* Ni5Al3 (Cmmm, no. 65): r2SCAN resistivity × MFP, worst axis 18.8 ×10⁻¹⁶ Ω m²
* Sr2Cu2FeAlO7 (Ima2): r²SCAN+U B/G 2.23, longitudinal sound velocity 6.14 km s⁻¹, transverse sound velocity 3.26 km s⁻¹, mean sound velocity vm 3.64 km s⁻¹, characteristic Debye temperature Θ 469 K, κL,min 1.3 W m-1 K-1